Simulation summary

crystal, space group, system, method, result
AlN, -, "N_i–N_i, charge +1, spin 1/2, about C1 symmetry, nucleus: N with 2 N at 1.34 to 1.39 Å and 1 Al at 1.78 Å, part of the defect, 1.34 Å from the atom with the most spin", DD-PBE0 on HSE06 geometries, ¹⁴N isotropic hyperfine coupling constant 20.0 MHz; ¹⁴N dipolar HFCC A_dip (A∥ = A_iso + 2A_dip) 19.7 MHz; ¹⁴N quadrupole coupling constant e²qQ/h 4.68 MHz; Voronoi atomic spin population ρ 0.320 electrons
h-BN, P63/mmc, "Al on B's site next to a vacancy of N, at the measured lattice, charge 0, spin 1/2, about C2 symmetry, nucleus: N with 3 B at 1.45 Å, 3.13 Å from the atom with the most spin, mean of 2 alike", PBEsol on HSE06 geometries, ¹⁴N isotropic hyperfine coupling constant 1.97 MHz; ¹⁴N dipolar HFCC A_dip (A∥ = A_iso + 2A_dip) 0.55 MHz; ¹⁴N quadrupole coupling constant e²qQ/h 0.17 MHz; Voronoi atomic spin population ρ 0.012 electrons
β-Si3N4, P63/m, "Mg on Si's site next to Ti on Si's site, charge -1, spin 1/2, about C1 symmetry, nucleus: N with 3 Si at 1.73 to 1.77 Å, 2.85 Å from the atom with the most spin", DD-PBE0 on HSE06 geometries, ¹⁴N isotropic hyperfine coupling constant 5.69 MHz; ¹⁴N dipolar HFCC A_dip (A∥ = A_iso + 2A_dip) 4.67 MHz; ¹⁴N quadrupole coupling constant e²qQ/h -1.53 MHz; Voronoi atomic spin population ρ 0.080 electrons
GaN, -, "Sn_Ga–Fe_Ga, charge +1, spin 5/2, about Cs symmetry, nucleus: N with 3 Ga at 1.95 Å and 1 Fe at 1.96 Å, 1.96 Å from the atom with the most spin, mean of 2 alike", HSE06 hybrid DFT, ¹⁴N isotropic hyperfine coupling constant 4.73 MHz; ¹⁴N dipolar HFCC A_dip (A∥ = A_iso + 2A_dip) 0.98 MHz; ¹⁴N quadrupole coupling constant e²qQ/h -0.76 MHz; EFG asymmetry parameter η 0.15; Voronoi atomic spin population ρ 0.168 electrons; s-orbital spin population in the atom's PAW sphere 0.009 electrons